Simulation summary

| Formula | System | Method | Remark | Result |
|---|---|---|---|---|
| cubic SrTiO3 (Pm-3m) with H on 1.23% of the O sites (6.2×10²⁰ cm⁻³) | periodic array of neutral dopants, at the undoped r2SCAN lattice, no spin-orbit coupling | TASK on r²SCAN geometries | not checked against measurements | shift of the valence band maximum on doping, referenced to the host atomic cores -0.048 eV; valence-band-edge spectral weight after doping 96 %; hydrogen character of the valence band edge 0.0 %; CBM shift upon doping, with host-core alignment 0.053 eV; CBM spectral weight 99 %; H character at the bottom of the conduction band 0.0 % |
| SrTiO₃ in the cubic Pm-3m structure with 3.7% of the Ti atoms replaced by Hf (6.2×10²⁰ cm⁻³) | periodic array of neutral dopants, at the undoped r2SCAN lattice, no spin-orbit coupling | TASK on r²SCAN geometries | not checked against measurements; forms that distort the whole host were lower | shift of the valence band maximum on doping, referenced to the host atomic cores -0.013 eV; valence-band-edge spectral weight after doping 100 %; hafnium character of the valence band edge 0.0 %; CBM shift upon doping, with host-core alignment 0.022 eV; CBM spectral weight 87 %; Hf character at the bottom of the conduction band 0.2 % |
| H-doped MgZnO₂ (Pmc2₁), 6.25% H_O, 2.6×10²¹ cm⁻³ | ordered alloy, periodic array of neutral dopants, site beside 2 Mg and 2 Zn, at the undoped r2SCAN lattice, site symmetry m, no spin-orbit coupling | DFT-r2SCAN | not checked against measurements; another form is close in energy, and other methods may prefer it | shift of the valence band maximum on doping, referenced to the host atomic cores -0.144 eV; valence-band-edge spectral weight after doping 80 %; hydrogen character of the valence band edge 0.0 %; CBM shift upon doping, with host-core alignment 0.379 eV; CBM spectral weight 90 %; H character at the bottom of the conduction band 5.8 % |
| Si₃Ge:Se (P-4m2, [Se] = 7.5×10²⁰ cm⁻³, 2.08% of Si sites) | ordered alloy, periodic array of neutral dopants, site beside 2 Si and 2 Ge, at the undoped r2SCAN lattice, site symmetry mm2, no spin-orbit coupling | LAK on r²SCAN geometries | not checked against measurements; another form is close in energy, and other methods may prefer it; its carriers are neither clearly free nor bound | shift of the valence band maximum on doping, referenced to the host atomic cores -0.095 eV; valence-band-edge spectral weight after doping 97 %; selenium character of the valence band edge 2.0 %; CBM shift upon doping, with host-core alignment -0.070 eV; CBM spectral weight 96 %; Se character at the bottom of the conduction band 3.2 % |